Computed values

formula & case & functional & remark & result \\
\hline
Hf0.5Zr0.5O2:(Sc,Mo) in the polar Pca2₁ phase, on 12.5% and 6.25% of cation sites respectively & σ = 0, Hf13Zr13Sc4Mo2O64 SQS (one configuration), monodomain, direction 1 = longest axis, direction 3 = +P defined from the fluorite structure & HSE06 hybrid DFT & not checked against measurements & piezoelectric coefficient e33 -2.04 C m⁻²; piezoelectric coefficient e31 -3.34 C m⁻²; piezoelectric coefficient e32 -2.13 C m⁻²; piezoelectric coefficient e15 -0.58 C m⁻²; piezoelectric coefficient e24 0.38 C m⁻² \\
Ca-Ti co-doped wurtzite Al0.67Sc0.33N with 8.33% Ca and 8.33% Ti on the cation sites & 0 GPa, Al24Sc16Ti4Ca4N48 quasirandom supercell, single configuration, one polar domain & DFT (PBEsol) & not checked against measurements; functionals disagree widely & piezoelectric coefficient e33 3.32 C m⁻² \\
ZrO2:(Ba,Ta) in the polar Pca2₁ phase, on 6.25% and 12.5% of cation sites respectively & σ = 0, Zr26Ta4Ba2O64 SQS (one configuration), monodomain, direction 1 = longest axis, direction 3 = +P defined from the fluorite structure & r²SCAN+rVV10 & not checked against measurements & piezoelectric coefficient e33 -1.62 C m⁻²; piezoelectric coefficient e31 -2.29 C m⁻²; piezoelectric coefficient e32 -2.37 C m⁻²; piezoelectric coefficient e15 -0.34 C m⁻²; piezoelectric coefficient e24 0.60 C m⁻² \\
HfO2:(Ba,Ta) in the polar Pca2₁ phase, on 3.12% and 6.25% of cation sites respectively & σ = 0, Hf29Ta2BaO64 SQS (one configuration), monodomain, direction 1 = longest axis, direction 3 = +P defined from the fluorite structure & DFT (PBEsol) & not checked against measurements & piezoelectric coefficient e33 -1.42 C m⁻²; piezoelectric coefficient e31 -1.80 C m⁻²; piezoelectric coefficient e32 -1.45 C m⁻²; piezoelectric coefficient e15 -0.21 C m⁻²; piezoelectric coefficient e24 0.76 C m⁻² \\
HfO2:(Y,W) in the polar Pca2₁ phase, on 6.25% and 3.12% of cation sites respectively & σ = 0, Hf29Y2WO64 SQS (one configuration), monodomain, direction 1 = longest axis, direction 3 = +P defined from the fluorite structure & HSE06 hybrid DFT & not checked against measurements & piezoelectric coefficient e33 -1.37 C m⁻²; piezoelectric coefficient e31 -2.15 C m⁻²; piezoelectric coefficient e32 -1.52 C m⁻²; piezoelectric coefficient e15 -0.33 C m⁻²; piezoelectric coefficient e24 0.53 C m⁻² \\
Be-Hf co-doped wurtzite GaN with 4.17% Be and 4.17% Hf on the cation sites & 0 GPa, Ga44Be2Hf2N48 quasirandom supercell, single configuration, one polar domain & HSE06 hybrid DFT & not checked against measurements & piezoelectric coefficient e33 0.83 C m⁻²; piezoelectric coefficient e31 -0.40 C m⁻²; piezoelectric coefficient e15 -0.27 C m⁻²; effective e31 of a clamped film -0.62 C m⁻² \\
wurtzite GaN with Be on 4.17% of the cation sites and Si on 4.17% of the cation sites & stress-free, one quasi-random Ga44Be2Si2N48 cell, single domain & DFT-LDA & not checked against measurements & piezoelectric coefficient e33 0.78 C m⁻²; piezoelectric coefficient e31 -0.45 C m⁻²; piezoelectric coefficient e15 -0.30 C m⁻²; effective e31 of a clamped film -0.64 C m⁻² \\
Hf0.5Zr0.5O2:(Al,P) in the polar Pca2₁ phase, on 3.12% and 3.12% of cation sites respectively & σ = 0, Hf15Zr15AlPO64 SQS (one configuration), monodomain, direction 1 = longest axis, direction 3 = +P defined from the fluorite structure & r²SCAN+rVV10 & not checked against measurements & piezoelectric coefficient e33 -1.44 C m⁻²; piezoelectric coefficient e31 -1.67 C m⁻²; piezoelectric coefficient e32 -1.50 C m⁻²; piezoelectric coefficient e15 -0.28 C m⁻²; piezoelectric coefficient e24 0.58 C m⁻² \\
wurtzite-type ZnO containing Ge at 2.08% of cation sites and charge-balancing cation vacancies at 2.08% of cation sites & 0 GPa, Zn46GeO48 quasirandom supercell, single configuration, one polar domain & HSE06 hybrid DFT & not checked against measurements & piezoelectric coefficient e33 1.15 C m⁻²; piezoelectric coefficient e31 -0.56 C m⁻²; piezoelectric coefficient e15 -0.42 C m⁻²; effective e31 of a clamped film -1.10 C m⁻² \\
Hf0.5Zr0.5O2:(Zn,W) in the polar Pca2₁ phase, on 3.12% and 3.12% of cation sites respectively & σ = 0, Hf15Zr15ZnWO64 SQS (one configuration), monodomain, direction 1 = longest axis, direction 3 = +P defined from the fluorite structure & HSE06 hybrid DFT & not checked against measurements & piezoelectric coefficient e33 -1.56 C m⁻²; piezoelectric coefficient e31 -2.71 C m⁻²; piezoelectric coefficient e32 -1.80 C m⁻²; piezoelectric coefficient e15 -0.42 C m⁻²; piezoelectric coefficient e24 0.52 C m⁻² \\
polar orthorhombic (Pca21) ZrO2 with Ce on 12.5% of the cation sites, with the dopants filling adjacent cation planes in turn, normal to the polar phase's a axis & stress-free, Zr28Ce4O64 cell, single domain, axis 1 the long one and 3 along the polarization as counted from fluorite & r²SCAN+rVV10 & not checked against measurements & piezoelectric coefficient e33 -2.13 C m⁻²; piezoelectric coefficient e31 -1.67 C m⁻²; piezoelectric coefficient e32 -2.12 C m⁻²; piezoelectric coefficient e15 -0.21 C m⁻²; piezoelectric coefficient e24 0.72 C m⁻² \\